First-principles data

Within optB88-vdW//r²SCAN+rVV10, the reaction O-H* + Hf(NMe2)4 → O-Hf(NMe2)3* + HNMe2 (Hf(NMe2)4 = tetrakis(dimethylamido)hafnium) at a full inhibitor layer of (dimethylamino)trimethylsilane (bound by SiMe3(NMe2) + H* → SiC3H9* + C2H7N; 3.1 per nm²) on hydroxyl-covered (-111) face of monoclinic-phase HfO2 with 2.3 singly coordinated and 2.3 bridging OH species per nm² (1.31 nm² cell) (remark: not checked against measurements; from a constrained structure, not a true saddle) is found to have a transition-state energy referenced to the reactants at infinite separation of 3.86 eV, a ΔE‡ (from the adsorbed state) of 4.76 eV and a ΔETS = ETS(with inhibitor) − ETS(without inhibitor), best site on each surface of 6.35 eV.
Within transition-state theory on rev-vdW-DF2//r²SCAN+rVV10, MoCl5 adsorbed on a full inhibitor layer of iodoethane (bound by EtI → C2H5* + I*; 1.7 per nm²) on clean TiN(100) surface (1.78 nm² cell, gas at 10 Pa) (remark: not checked against measurements; its electronic state is in doubt; the inhibitors move aside, over an unknown barrier; with estimated vibrations) is found to have a log10 θ_mol,eq (fractional, non-reactive) at 400 °C of 0.0.